According to DFT (PBEsol), the (001) facet of Au8CuIn2 (Immm) (17.7 Å thick) has a density of states within about 0.2 eV of the Fermi level of 0.337 states/eV per atom.
At the DFT (PBEsol) level, the (10-11) surface of MnPt2Sn4 (R-3m) (11.1 Å film) shows a density of states within about 0.2 eV of the Fermi level of 0.474 states/eV per atom and a largest spin moment on one atom of 3.642 μB.